Calculated properties

We ran PW6B95-D3(BJ)//ωB97X-D3(BJ) on the gas-phase abstraction reaction of Br atoms with SiH3CH3 to give SiH2CH3 and HBr and found that its heat of reaction ΔH at 298 K is 21.8 kJ mol⁻¹.
When the gas-phase reaction SiH(CH3)3 → Si(CH3)2 + CH4 is calculated with RPBE//PBE0-D3(BJ) (remark: not checked against measurements), the ΔH_rxn at 298 K is 192.8 kJ mol⁻¹.